r²SCAN run on Zr2Pd3NiAl2 [P3m1, #156], (11-20) surface plane, 10.5 Å thick film finished: electronic DOS in a window of about ±0.2 eV centered on the Fermi energy = 0.609 states/eV per atom
DFT-LDA run on Li2BaCaP2 [P-3m1, #164] finished: theoretical largest eigenvalue gap in the neighborhood of the Fermi level = 0.593 eV, theoretical energy gap between occupied and unoccupied states = 0.593 eV
DFT-LDA run on MgPt4Pd4 [I4/mmm, #139] (remark: doubtful: it includes the strain energy of another functional's geometry) finished: formation energy from the elements = -0.27 eV per atom
GGA-PBEsol run on MgAg8In2 [C2/m, #12], (100) surface plane, 21.5 Å thick film finished: E_surf = 0.95 J/m²
DFT-LDA run on Na2PdH4 [I4/mmm, #139], (101) surface plane, 12.3 Å thick film finished: theoretical energy gap = 2.36 eV
r²SCAN run on Ru2Ir9Co [P4/mmm, #123] (remark: doubtful) finished: maximum local spin moment = 1.881 Bohr magnetons
HSE12s+SOC run on VTaC2 [P3, #143], molybdenum replacing tantalum (Mo_Ta) (site 3 of 3), substitution level 1/9 finished: electronic DOS in a window of about ±0.4 eV centered on the Fermi energy = 0.348 states/eV per atom
HISS run on YZr2Ni9 [R-3m] finished: theoretical energy gap = 0.00 eV
r2SCAN+rVV10 run on WNi2Cu [P4/mmm, #123] finished: electronic DOS in a window of about ±0.2 eV centered on the Fermi energy = 0.524 states/eV per atom, mean carrier speed at the Fermi energy = 4.538 10⁵ m/s
PET-OMat-S (machine-learned potential) run on Ru2CoCu [P-6m2] finished: C44 = 79.60 GPa, ν (Hill average) = 0.293, polycrystalline longitudinal sound velocity = 5.700 km s⁻¹, shear sound speed (polycrystalline) = 3.083 km s⁻¹, θD from elastic constants = 438.9 K
HISS run on CdZnO2 [Pna21, #33], (100) surface plane, 14.7 Å thick film finished: conduction band minimum below the vacuum level = 4.34 eV
HSE run on In2GaNSb2 [P3m1, #156], (11-20) surface plane, 10.3 Å thick film finished: theoretical min. direct gap = 0.295 eV
mBEEF run on Mg4NiB15 [Cm, #8], short dopant–dopant distance finished: theoretical energy gap between occupied and unoccupied states = 0.000 eV
r2SCAN+D3(BJ) run on ThOI2 [R3m], sheet, 4 layers finished: mean distance to the closest neighbouring atom = 2.826 Å, separation of the outermost nuclei along the surface normal = 29.33 Å, average interlayer spacing = 8.195 Å
HSE run on Cu4Mg2SiGeSe3S5 [Cm, #8] finished: density ρ = 4.086 g/cc, mean distance to the closest neighbouring atom = 2.281 Å, lattice constant a = 10.65 Å, b = 7.797 Å, lattice constant c = 7.839 Å, β (conventional cell) = 90.31 deg
HSE run on La2Rh3Ni [R-3m], Au substituting for Rh, 1 in 12 finished: substitutional energy = 0.30 eV
HSE run on Co3Al4 [R-3m, #166], (10-11) surface plane, 3.4 Å thick film (remark: doubtful: it includes the strain energy of another functional's geometry) finished: E_surf = 1.62 J/m²
HSE run on Lu2NbVO8 [I-4m2, #119] finished: formation energy from the elements = -3.18 eV per atom
HISS+SOC run on Ga4Se3S [C2/m, #12], two-dimensional (2D) nanosheet, 1-layer finished: theoretical min. direct gap = 3.344 eV, hole effective mass mh* harmonically averaged over directions = 3.612 m0
LDA (VWN) run on Hf3Zr3GaSb2 [P-62m, #189] finished: electronic DOS in a window of about ±0.4 eV centered on the Fermi energy = 0.430 states/eV per atom
rVV10 run on VSnPt2Se8 [C2/m, #12] finished: average interlayer spacing = 5.455 Å
rMS-RPBEl run on AuHf [P4/nmm, #129], (001) surface plane, 18.8 Å thick film finished: electronic DOS in a window of about ±0.2 eV centered on the Fermi energy = 0.578 states/eV per atom
HSE run on VAu8 [I4/mmm], (001) surface, 8.0 Å film (remark: not the ground state) finished: workfunction = 4.57 eV
HSE run on L21 MnFe2Ge, (110) surface plane, 7.9 Å thick film finished: theoretical energy gap = 0.00 eV